DFT results

americium(III) chloride (0001) in P6₃/m, #176, t_film = 8.2 Å / HSE06 / largest single-site spin moment (m_max): 6.007 μ_B
wolframite-type FeVO4 in P2/c, (001) surface, 9.5 Å film / r2SCAN (remark: not the ground state) / largest single-site spin moment (m_max): 4.022 μ_B
potassium tantalate in C2/m, #12, neutral point defect V_O (site 2 of 3), 30-atom host supercell / HSE06 (remark: doubtful: differences from other cells or methods may come from unequal k-meshes, smearings or other settings) / largest single-site spin moment (m_max): 0.450 μ_B
IrMn₂N (112̄0) in P6̄m2, #187, t_film = 4.0 Å / HSEsol / largest single-site spin moment (m_max): 3.736 μ_B
SrNiF4 in Cmc21, (010) surface, 7.2 Å film / r2SCAN+rVV10 (remark: not the ground state) / largest single-site spin moment (m_max): 1.754 μ_B
cobalt (101̄0) in P6/mmm, #191, t_film = 11.2 Å / HSE06 / largest single-site spin moment (m_max): 2.119 μ_B
Cu4As4ClF19 in P1 / PBEsol+SOC (remark: not the ground state; doubtful: the moment doesn't fit the electron count, so bands are partly filled on this k-mesh) / largest single-site spin moment (m_max): 0.658 μ_B / maximum absolute site-resolved orbital moment m_orb: 0.046 μ_B
BrO₁₉V₈ in Cm, #8 / AM05+U / largest single-site spin moment (m_max): 0.890 μ_B
AlCrSe₃ in Cmc2₁, #36, 2D form, 1-layer / vdW-DF-cx / largest single-site spin moment (m_max): 2.989 μ_B
GdO2 in C2/m, (010) surface, 5.8 Å film / HISS / largest single-site spin moment (m_max): 6.928 μ_B
BrCl₂IMn₂ in Cm, #8 / r2SCAN+rVV10 / largest single-site spin moment (m_max): 4.578 μ_B
FeK₂NaO₃ in Cmme, #67 / AM05 / largest single-site spin moment (m_max): 3.534 μ_B